DFT results

Calculations on InGa3O6 [R3] (+1.2% uniaxial strain along [0001]) with GGA-PBE yield a mean transverse strain of -0.259 %.
With GGA-PBEsol, we obtain for Ru2Ni2CuAl5 [P2/m, monoclinic] (-1.2% uniaxial strain along [001]) (remark: doubtful) a mean transverse strain of 0.407 %.
Calculations on TlGaPAs [P3m1, trigonal] (-1% uniaxial strain along [0001]) with GGA-PBEsol yield a mean transverse strain of 0.237 %.
Calculations on tetragonal MoO2 (+1.2% uniaxial strain along [001]) with GGA-PBE yield a mean transverse strain of -0.430 %.